At the vdW-DF3-opt1 level, Au4 Hg3 (Immm) (remark: doubtful: it includes the strain energy of another functional's geometry) shows a ΔE_f of 0.08 eV per atom.
At the DFT-PBEsol level, Au4 Nb3 (I4/mmm) shows an average volume per atom of 17.1 Å³/atom.
At the OFR2 level, Cr5 Ir1 (P4/mmm) (+3% biaxial strain in the (001) plane, other dimensions held) (remark: doubtful) shows a calculated band gap E_g of 0.00 eV.
At the AM05 level, TiIr (P4/mmm) (+1.6% uniaxial strain along [110], other dimensions held) shows a density of electronic states g(E) within roughly 0.2 eV on either side of the Fermi level of 1.000 states/eV per atom and a mean magnitude of the group velocity on the Fermi surface of 4.132 10⁵ m/s.
At the DFT (r2SCAN) level, B3 N4 Sc1 (Amm2) (Ima2 order) shows a median energy of optical transitions of 6.332 eV.
At the DFT (LDA) level, Hg2 Pb3 Sn1 Te6 (Cmmm) shows a density of electronic states g(E) within roughly 0.4 eV on either side of the Fermi level of 0.350 states/eV per atom.
At the DFT (LDA) level, Al1 Au1 W2 (I4/mmm) shows a ΔE_f of 0.13 eV per atom.
At the HSE06+D3 level, C4H4O2 (P2_1) (at 1 GPa) (remark: doubtful: two programs disagree under rVV10) shows a hole effective mass (harmonic mean over directions) of 2.529 mₑ.
According to DFT (r2SCAN), Ba1 F6 Os1 (R-3m) has an average volume per atom of 14.8 Å³/atom.
At the PET-OMat-S (machine-learned potential) level, Mg3 Se2 Te3 Zn2 (Imm2) shows a G_H of 16.34 GPa, a VRH Young's modulus of 43.25 GPa, a Poisson's ratio (Voigt–Reuss–Hill average) of 0.323, a longitudinal sound speed in the polycrystalline material of 3.877 km s⁻¹, a transverse sound velocity v_t of the polycrystalline aggregate of 1.981 km s⁻¹ and a Θ_D (elastic) of 213.4 K.
At the DFT (LDA) level, TaPd3Si5 (Imm2) (on the lattice of TaNi3Si5) shows a density of electronic states g(E) within roughly 0.2 eV on either side of the Fermi level of 0.500 states/eV per atom.
At the PET-OMat-S (machine-learned potential) level, Mn8 Pd1 Ru3 (P4/mmm) (remark: without LO-TO splitting) shows a highest phonon wavenumber at q = 0 (without LO–TO splitting) of 269 1/cm.
At the DFT (r2SCAN) level, Sc4AsSe3 (Cmmm) (+3% uniaxial strain along [010]) shows a maximum first-shell Se–neighbour separation r_max of 2.948 Å and an average lateral strain of -0.389 %.
At the HSE06+D3 level, B1 I3 (P6_3/m) (at 8 GPa) shows an average volume per atom of 27.0 Å³/atom.
At the LAK level, Mo1 N2 Ta1 (P-3m1) shows a density of electronic states g(E) within roughly 0.4 eV on either side of the Fermi level of 0.360 states/eV per atom.
According to BEEF-vdW, As2 Ba1 Co6 (P4/mmm) has a net magnetization of 0.97 Bohr magnetons per atom.